Computed values

- CrIr7 (#225), +3% (111) biaxial strain, out-of-plane dimension fixed: PBEsol+DMFT max. long-lived d moment (PM state) 1.871 μ_B, largest unscreened (instantaneous) d-shell local moment 2.724 μ_B, QP mass enhancement 1.971
- Sc4PdPtAl2 (#25): PBEsol+DMFT max. long-lived d moment (PM state) 0.009 μ_B, largest unscreened (instantaneous) d-shell local moment 0.744 μ_B, QP mass enhancement 1.001
- FeSeO (P21/c), -2.4% biaxial strain in the (100) plane: PBEsol+DMFT max. long-lived d moment (PM state) 0.068 μ_B, largest unscreened (instantaneous) d-shell local moment 1.335 μ_B
- Mn3CoNi4 (P4/mmm): PBEsol+DMFT max. long-lived d moment (PM state) 2.309 μ_B, largest unscreened (instantaneous) d-shell local moment 2.878 μ_B
- CaIrFeP2 (#119): PBEsol+DMFT max. long-lived d moment (PM state) 0.245 μ_B, largest unscreened (instantaneous) d-shell local moment 1.673 μ_B, QP mass enhancement 1.206
- Mg3Co4Ga (#123): PBEsol+DMFT max. long-lived d moment (PM state) 0.582 μ_B, largest unscreened (instantaneous) d-shell local moment 1.374 μ_B, QP mass enhancement 2.071
- Ca3RhO6 (#225): PBEsol+DMFT max. long-lived d moment (PM state) 1.719 μ_B, largest unscreened (instantaneous) d-shell local moment 2.196 μ_B
- Nb3B4 (Immm): PBEsol+DMFT max. long-lived d moment (PM state) 0.056 μ_B, largest unscreened (instantaneous) d-shell local moment 1.683 μ_B, QP mass enhancement 1.066
- VMoPd10 (#12): PBEsol+DMFT max. long-lived d moment (PM state) 1.364 μ_B, largest unscreened (instantaneous) d-shell local moment 2.277 μ_B, QP mass enhancement 1.630
- Mn3Pd5 (#10): PBEsol+DMFT max. long-lived d moment (PM state) 3.980 μ_B, largest unscreened (instantaneous) d-shell local moment 4.069 μ_B
- FePt2Rh (#119): PBEsol+DMFT max. long-lived d moment (PM state) 2.630 μ_B, largest unscreened (instantaneous) d-shell local moment 2.853 μ_B
- Co2Pt4AuCu (#99), under biaxial strain of +3% in the (110) plane: PBEsol+DMFT max. long-lived d moment (PM state) 1.534 μ_B, largest unscreened (instantaneous) d-shell local moment 1.875 μ_B, QP mass enhancement 3.122
- FeCoB2 (#1): PBEsol+DMFT max. long-lived d moment (PM state) 0.563 μ_B, largest unscreened (instantaneous) d-shell local moment 1.744 μ_B, QP mass enhancement 1.692
- CrFe5Si2 (#139): PBEsol+DMFT max. long-lived d moment (PM state) 1.592 μ_B, largest unscreened (instantaneous) d-shell local moment 2.257 μ_B, QP mass enhancement 2.216
- RbCrSe2 (#15): PBEsol+DMFT max. long-lived d moment (PM state) 2.915 μ_B, largest unscreened (instantaneous) d-shell local moment 3.264 μ_B
- V3Co2 (P4/mmm): PBEsol+DMFT max. long-lived d moment (PM state) 0.769 μ_B, largest unscreened (instantaneous) d-shell local moment 1.963 μ_B, QP mass enhancement 1.888
- Tl2CrF6 (#164): PBEsol+DMFT max. long-lived d moment (PM state) 2.871 μ_B, largest unscreened (instantaneous) d-shell local moment 3.010 μ_B
- HfPdCo (#107): PBEsol+DMFT max. long-lived d moment (PM state) 0.909 μ_B, largest unscreened (instantaneous) d-shell local moment 1.569 μ_B, QP mass enhancement 3.009
- Hf5TaVC3 (#156): PBEsol+DMFT max. long-lived d moment (PM state) 1.628 μ_B, largest unscreened (instantaneous) d-shell local moment 2.435 μ_B, QP mass enhancement 1.872
- CoFe (#12), under biaxial strain of -1.5% in the (001) plane: PBEsol+DMFT max. long-lived d moment (PM state) 0.603 μ_B, largest unscreened (instantaneous) d-shell local moment 1.921 μ_B, QP mass enhancement 1.694
- L10 FePt (#123): PBEsol+DMFT max. long-lived d moment (PM state) 2.542 μ_B, largest unscreened (instantaneous) d-shell local moment 2.790 μ_B
- VPdN2 (#122): PBEsol+DMFT max. long-lived d moment (PM state) 0.161 μ_B, largest unscreened (instantaneous) d-shell local moment 1.557 μ_B, QP mass enhancement 1.229
- HfMo2TiO8 (#10): PBEsol+DMFT max. long-lived d moment (PM state) 1.756 μ_B, largest unscreened (instantaneous) d-shell local moment 2.156 μ_B
- NbCuTe2 (P21/m): PBEsol+DMFT max. long-lived d moment (PM state) 0.124 μ_B, largest unscreened (instantaneous) d-shell local moment 1.733 μ_B, QP mass enhancement 1.091